Calculated properties

Calculations on a C_B center in Li3Zr2Ir3B in R3m, #160 (site fraction 1/4) with DFT (PBEsol) yield a lattice parameter a of 5.684 angstrom, a unit-cell edge length c of 13.19 angstrom, an average bond length at the dopant site (6 nearest neighbors) of 2.054 angstrom and a relative variation of the volume per atom of -0.515 %. Calculations on SbAs4 in C2/m, #12 with DFT (PBE) yield a lattice parameter a of 7.665 angstrom, a b-axis lattice constant of 3.933 angstrom and a unit-cell edge length c of 16.24 angstrom.